{"compound": "low-temperature argyrodite Li6PS5I", "method": "r2SCAN shifted to the HSE06 gap", "refractive index at 589 nm nearly normal to the bc plane": 2.03, "n(589 nm) at 9° from c": 2.04, "refractive index at 589 nm for light polarized along b": 2.05}